DFT results

r2SCAN predicts that monoclinic Eu₂(CN₂)Cl₂ (C2/m) has a bulk modulus of 48 GPa. r2SCAN+rVV10 gives orthorhombic BaZnSe₂ (Pnma) a bulk modulus of 42 GPa. r2SCAN gives tetragonal LaGaAl₃ (I4mm) an interband ε2 (0.5 eV) of 44, an interband ε2 (0.75 eV) of 42, an interband ε2 (1 eV) of 40, an interband ε2 (1.25 eV) of 40, an interband ε2 (1.5 eV) of 31 and an interband ε2 (2 eV) of 24. r2SCAN predicts that orthorhombic CaCo₂GeC (Cmcm) has a field gradient Vzz (Ca) of -1.32 ×10²¹ V/m², a field gradient's asymmetry (Ca) of 0.28, a quadrupole coupling size (Ca) of 1.30 MHz, a highest NQR line (Ca) of 0.277 MHz, a field gradient Vzz (Co) of 5.80 ×10²¹ V/m² and a field gradient's asymmetry (Co) of 0.42. HSE06 gives KLiHg2F8 (P-1) a computed band gap of 2.3 eV. r2SCAN predicts that tetragonal ZrFeAl₅ (P4/mmm) has a nearest neighbours (Fe–Al) of 2.43 Å and a nearest neighbours (Zr–Al) of 2.90 Å. r2SCAN+U predicts that orthorhombic iron(III) tantalate (FeTaO₄) (Cmm2) has a mean Bader charge (Fe) of 1.99 e, a mean Bader charge (Ta) of 3.05 e and a mean Bader charge (O) of -1.26 e. r2SCAN predicts that orthorhombic chromium monogermanide (CrGe) (Amm2) has a formation energy of 0.0 eV/atom. r2SCAN+U gives orthorhombic Ba₃Sr₅Mo₈O₂₄ (P222) a nearest neighbours (Mo–O) of 1.98 Å, a nearest neighbours (Sr–O) of 2.67 Å and a nearest neighbours (Ba–O) of 2.77 Å. r2SCAN predicts that WCoP (P-62m) has a resistivity times mean free path along worst axis of 19.9 ×10⁻¹⁶ Ω m². r2SCAN predicts that cubic TiTa₂Nb (Fm3̄m) has an electrons per atom (filled shells, Ti 3d) of 2.8, a band centre from the Fermi level (filled shells, Ti 3d) of -1.31 eV, an electrons per atom (filled shells, Ta 5d) of 4.0, a band centre from the Fermi level (filled shells, Ta 5d) of -1.64 eV, an electrons per atom (filled shells, Nb 4d) of 4.4 and a band centre from the Fermi level (filled shells, Nb 4d) of -1.73 eV. r2SCAN predicts that NiAu5 (Cmmm) has a mean Bader charge (Ni) of 0.42 e and a mean Bader charge (Au) of -0.08 e.